First-principles data

Within r2SCAN ΔSCF on r2SCAN+rVV10 geometries, a surface W atom (bonded to 2 H, O and 10 W; 1.2 Å below the adsorbate-free surface's top heavy atom) beside the adsorbed product of the step H2 → H* + H* (H2 dissociates at a bond to H) on half-monolayer (2×1) phase of O in triply coordinated sites on W(110) (adsorption density 0.88 nm⁻²) (remark: its lab check passed, but had no case like this; the product may have lower forms) is found to have a W 4f7/2 core-level binding energy (CLBE, Fermi-level reference, aligned to one measured peak) of 31.63 eV, a W 4f7/2 core-level shift with respect to the substrate line of 0.24 eV, an initial-state term of ΔE_B(W 4f7/2) relative to the substrate line of 0.38 eV and a final-state contribution to the W 4f7/2 core-level shift relative to the substrate peak of -0.14 eV.